Calculated properties

crystal & symmetry & method & SOC-corrected r2SCAN band gap [eV] \\
\hline
CaAc$_2$ZrO$_6$ & P2$_1$/c, no. 14 & r²SCAN + spin-orbit coupling & 4.96 \\
NaSr$_2$Cd$_2$Sb$_3$ & Pnma, no. 62 & r²SCAN + spin-orbit coupling & 0.38 \\
YAl3O6 & C2/c & r²SCAN + spin-orbit coupling & 5.25 \\
Rb$_2$W$_2$O$_3$(O$_2$)$_4$·3H$_2$O & P$\bar{1}$, no. 2 & r²SCAN + spin-orbit coupling & 3.47 \\
KThReN$_4$ & P2$_1$/m, no. 11 & r²SCAN + spin-orbit coupling & 2.74 \\
TaIrSi & F$\bar{4}$3m, no. 216 & r²SCAN + spin-orbit coupling & 0.95 \\
BaAg2SiTe2S2 & C2 & r²SCAN + spin-orbit coupling & 1.02 \\
Ba$_3$SnAs$_4$ & Pnma, no. 62 & r²SCAN + spin-orbit coupling & 0.79 \\
Ba$_4$PaIr$_3$O$_{12}$ & R$\bar{3}$m, no. 166 & r²SCAN + spin-orbit coupling & 0.81 \\
KCaRhCl$_6$ & P$\bar{3}$1c, no. 163 & r²SCAN + spin-orbit coupling & 2.27 \\
Li2Cu2TiS4 & I-42m & r²SCAN + spin-orbit coupling & 1.84 \\
CsNa$_2$Au$_3$Sb$_2$ & R$\bar{3}$m, no. 166 & r²SCAN + spin-orbit coupling & 0.09 \\